{"compound": "NiPd₂", "space_group": "I4/mmm", "system": "+1% strain applied along the [001] axis", "method": "SevenNet-l3i5 (machine-learned potential)", "remark": "doubtful: it relaxed to a cell whose proportions differ from the given one's by over 8%", "V/N [A^3/atom]": 13.9}
{"compound": "Al₉Y₂La", "space_group": "R3̄m", "method": "PBEsol", "ΔE_f [eV/atom]": -0.42}
{"compound": "InCu₂Y₂", "space_group": "Immm", "method": "r2SCAN", "near-Fermi-level density of states (DOS, window half-width ≈ 0.2 eV) [states/eV per atom]": 0.746, "Drude ħω_p (rms average over x, y and z) [eV]": 4.088, "ρ × λ (directional average) [10⁻¹⁶ Ω m²]": 14.49}
{"compound": "SnZn", "space_group": "C2/m", "method": "r2SCAN", "V/N [A^3/atom]": 21.7}
{"compound": "AlRh₂B₂", "space_group": "I4/mmm", "method": "LDA", "near-Fermi-level density of states (DOS, window half-width ≈ 0.2 eV) [states/eV per atom]": 0.354}
{"compound": "TiHfCN", "space_group": "Pmn2₁", "method": "r2SCAN", "theoretical energy gap [eV]": 0.00}
{"compound": "wurtzite cadmium monosulfide", "space_group": "P6₃mc", "system": "applied [0001]–[11̄00] shear of +0.75%", "method": "PET-OMat-S+D3(BJ) (machine-learned potential)", "total energy per atom referenced to zero strain [meV per atom]": 0.048, "shear stress τ [GPa]": 0.094}
{"compound": "Sc₂SbSe", "space_group": "P6̄m2", "method": "PBEsol", "V/N [A^3/atom]": 22.5}
{"compound": "GaAlN2", "space_group": "P4/mmm", "system": "+1% biaxial strain in the (100) plane", "method": "rMS-RPBEl", "theoretical direct band gap [eV]": 2.122}
{"compound": "GaNiFeMn", "space_group": "F4̄3m", "method": "BLYP", "V/N [A^3/atom]": 12.5}
{"compound": "NiPtSi₄", "space_group": "R3̄m", "method": "PBEsol", "near-Fermi-level density of states (DOS, window half-width ≈ 0.2 eV) [states/eV per atom]": 0.321}
{"compound": "Zn₄HgTe₄S", "space_group": "I4̄", "method": "PET-MAD-S 1.6 (machine-learned potential)", "ΔE_f [eV/atom]": -0.57}
{"compound": "ZnMgSSe", "space_group": "Pmm2", "system": "at 2 GPa", "method": "PBEsol", "theoretical direct band gap [eV]": 2.067}
{"compound": "SnNaKF₆", "space_group": "P312", "system": "in the KNaTiF₆ lattice", "method": "PBEsol", "lowest zone-centre optic mode frequency (negative when imaginary) [cm⁻¹]": 52.92, "mean electronic dielectric constant ε_∞": 1.926, "n_avg (long-wavelength limit, mean over directions)": 1.388, "linear birefringence (e-ray index minus o-ray index)": -0.015}
{"compound": "Mo4Sn3PbO16", "space_group": "R3", "method": "r2SCAN", "V/N [A^3/atom]": 16.5}
{"compound": "Al₂GaBSb₄", "space_group": "Pm", "method": "DD-r2SCANH", "theoretical direct band gap [eV]": 0.905}
{"compound": "Cu₂TiZrSi₄", "space_group": "P4mm", "method": "PBEsol", "lowest zone-centre optic mode frequency (negative when imaginary) [cm⁻¹]": 144.2, "ρ_ab (phonon-limited, 300 K) [μΩ-cm]": 25.83, "c-axis electron-phonon resistivity at 300 K [μΩ-cm]": 37.07, "electron-phonon coupling parameter": 0.354, "electron mean free path at 300 K [nm]": 6.360}
{"compound": "CdNSe₃", "space_group": "R3̄", "method": "mBEEF", "near-Fermi-level density of states (DOS, window half-width ≈ 0.2 eV) [states/eV per atom]": 0.177}
{"compound": "Zn₂CuAg", "space_group": "Pmmn", "method": "vdW-DF2", "near-Fermi-level density of states (DOS, window half-width ≈ 0.4 eV) [states/eV per atom]": 0.315}
{"compound": "GaAlTa₈Ge₂", "space_group": "P422", "system": "(001) biaxial strain, ε_∥ = +2.4%, ε_⊥ = 0", "method": "PET-OMAD-S (machine-learned potential)", "lowest zone-centre optic mode frequency (negative when imaginary) [cm⁻¹]": 82.69}
{"compound": "SrRuZnH6", "space_group": "R3m", "method": "PET-OMat-S+D3(BJ) (machine-learned potential)", "V/N [A^3/atom]": 10.6}
{"compound": "Ge₄Sn₂S₄TeSe", "space_group": "Cm", "method": "PBEsol", "VRH shear modulus G [GPa]": 27.36, "Hill-averaged Young's modulus [GPa]": 68.63, "ω_max(Γ) of the simulation cell [cm⁻¹]": 246.4, "Ge₂SnS₂Se–Ge₂SnS₂Te mixing energy (P3m1 endmembers as reference) [meV per atom]": 3.454, "Poisson's ratio (Hill)": 0.254, "longitudinal sound velocity v_l (polycrystalline) [km s⁻¹]": 3.945}
{"compound": "AlInLi₂Se₂S₂", "space_group": "C2", "method": "PBEsol", "lowest zone-centre optic mode frequency (negative when imaginary) [cm⁻¹]": 75.07}
{"compound": "WV₆Ge", "space_group": "Pm3̄", "method": "HSE06", "V/N [A^3/atom]": 13.5}